Simulation summary

2H-aluminium nitride, Sc_Al-B_Al complex, charge -1, spin 1/2, about C1 symmetry, nucleus: Al with 4 N at 1.82 to 1.90 Å, 3.25 Å from the atom with the most spin | HSE06 (remark: the isotropic part lacks core polarization) | isotropic ²⁷Al hyperfine coupling a: 55.2 MHz | axial ²⁷Al hyperfine coupling b (A∥ = a + 2b): 2.02 MHz
theta-aluminium oxide, V_O-V_O complex, charge +1, spin 1/2, on the O site with 3 Al at a mean 1.83 Å and the O site with 3 Al at a mean 1.79 Å, about C1 symmetry, nucleus: Al with 3 O at 1.77 to 1.82 Å, 2.62 Å from the atom with the most spin | r²SCAN on HSE06 geometries (remark: this charge is never the stable one; the isotropic part lacks core polarization) | isotropic ²⁷Al hyperfine coupling a: 128 MHz | axial ²⁷Al hyperfine coupling b (A∥ = a + 2b): 8.13 MHz
alpha-quartz germanium oxide [P3121], Hf_Ge-Al_Ge complex, charge 0, spin 1/2, about C1 symmetry, nucleus: Al with 4 O at 1.71 to 1.81 Å, part of the defect, 1.81 Å from the atom with the most spin | r²SCAN on HSE06 geometries (remark: HSE06, which gave the structure, may spread the hole too far; the isotropic part lacks core polarization) | isotropic ²⁷Al hyperfine coupling a: -29.0 MHz | axial ²⁷Al hyperfine coupling b (A∥ = a + 2b): 0.49 MHz
HfO2 [Pca21], Al on Hf's site next to F on O's site, charge -1, spin 1/2, on the O site with 3 Hf at a mean 2.10 Å, about C1 symmetry, nucleus: Al with 5 O at 1.89 to 2.00 Å and 1 F at 1.94 Å, part of the defect, 3.94 Å from the atom with the most spin | DD-PBE0 on HSE06 geometries (remark: this charge is never the stable one; the electron may be partly the host's own; the isotropic part lacks core polarization) | isotropic ²⁷Al hyperfine coupling a: -1.16 MHz | axial ²⁷Al hyperfine coupling b (A∥ = a + 2b): -0.35 MHz